LDA predicts that a S_i^× center in trigonal ordered Mg0.375Zn0.625S [P3m1] (48-atom cell, chemical potentials of the pure elements) (remark: doubtful: it includes the strain energy of another functional's geometry) has a formation energy of 1.12 eV.
PBEsol predicts that a V_Rh^× center in tetragonal ZrRhAl5 [P4/mmm] (28-atom cell, chemical potentials of the pure elements) has a formation energy of 3.31 eV.
PET-OMat-S (machine-learned potential) predicts that a neutral Al-on-P antisite (next to 4 In) in In4AlP3As2 [Imm2] (30-atom cell, from the pure elements) has a formation energy of 2.44 eV.
PBEsol predicts that a V_Pb^× center (site 4 of 4) in orthorhombic ordered PbS0.125Se0.875 [Pmmm] (32-atom cell, chemical potentials of the pure elements) (remark: doubtful) has a formation energy of 1.96 eV.
PBEsol gives a neutral Se vacancy (next to 1 Mg and 3 Zn) in Mg2Zn4S3Se3 [Cm] (48-atom cell, from the pure elements) a formation energy of 3.42 eV.
SevenNet-0 (machine-learned potential) predicts that a V_Cu^× center in cubic ZrNi4Cu [F-43m] (24-atom cell, chemical potentials of the pure elements) has a formation energy of 1.20 eV.
HSE06 predicts that a V_H^× center in cubic Cs4HF3 [Pm-3m] (32-atom cell, chemical potentials of the pure elements) (remark: doubtful: it includes the strain energy of another functional's geometry) has a formation energy of 1.02 eV.
LDA predicts that a Nb_Ir^× center (next to 11 Ir and 1 Nb) in tetragonal NbIr8 [I4/mmm] (Nb-rich case, periodic cell with 27 atoms) (remark: doubtful: it includes the strain energy of another functional's geometry) has a formation energy of -1.65 eV.
MS0 predicts that a Ti_Ir^× center in hexagonal Ti3Ir2Ge3 [P-62m] (24-atom cell, chemical potentials of the pure elements) has a formation energy of 2.02 eV.
r2SCAN+rVV10 gives a Sc_Bi^× center in tetragonal Sc2Ti2BiSb [I4mm] (30-atom cell, chemical potentials of the pure elements) (remark: doubtful: it includes the strain energy of another functional's geometry) a formation energy of 3.13 eV.
LDA predicts that a V_Cl^× center (next to 1 Cu and 1 Pd) in tetragonal Cs2PdCuCl6 [I4/mmm] (30-atom cell, chemical potentials of the pure elements) (remark: doubtful: it includes the strain energy of another functional's geometry) has a formation energy of 1.83 eV.
rVV10 gives a V_I^× center (site 2 of 2) in monoclinic SnI2O6F2 [P21] (44-atom cell, chemical potentials of the pure elements) a formation energy of 4.04 eV.
r²SCAN predicts that a Ge_Si^× center (site 3 of 5) in triclinic Sn2Si5C6Ge [P1] (28-atom cell, chemical potentials of the pure elements) has a formation energy of 0.83 eV.
MACE-MPA-0 (machine-learned potential) predicts that a neutral K interstitial in KLaGeSe4 [P21] (28-atom cell, from the pure elements) has a formation energy of -1.00 eV.
SevenNet-0 (machine-learned potential) gives an Ag_In^× center in trigonal Y3IrPtAgIn3 [P3] (27-atom cell, chemical potentials of the pure elements) a formation energy of 0.44 eV.
PBEsol gives a neutral Te-on-Ge antisite in Ag2GeTe3 [Cm] (30-atom cell, from the pure elements) a formation energy of 0.87 eV.